DFT results

| Formula | Symmetry | Method | Remark | net magnetic moment μ [μ_B/atom] |
|---|---|---|---|---|
| TmAg4Zn | Cmc21, no. 36 | r²SCAN | 4f moments left out | 0.0 |
| ZnV2O6 | I4/mmm, no. 139 | r2SCAN+U | - | 0.0 |
| K2MnO4 | Cmcm, no. 63 | r2SCAN+U | the magnetic order is undecided | 0.1 |
| NaCo2O4 | Pmma, no. 51 | r2SCAN+U | - | 0.0 |
| defect stannite CdIn2Te4 | - | r2SCAN+rVV10 | - | 0.0 |
| TlMoF6 | C2/m, no. 12 | r²SCAN | the magnetic order is undecided | 0.1 |
| SiO2 | Fdd2 | r2SCAN0 | - | 0.0 |
| RbZnP | P63/mmc, no. 194 | PBE | - | 0.0 |